DFT results

SiO2(101) (α-cristobalite, 4.9 single silanols/nm²), band of the antisymmetric C-H stretch of CH3 bonded to Si (6 modes per cell) at the reacting site before the step O-SiMe3* + WF6 → O-WF5* + SiMe3F (earlier: SiMe3(NMe2) binds at O-H and loses NMe2 as HNMe2), 1.6 nm² cell
functional: r²SCAN+rVV10
mean length of the stretching bonds: 1.095 Å
Cartesian force constant between the bond's two atoms (along the bond): 30.0 eV/Å²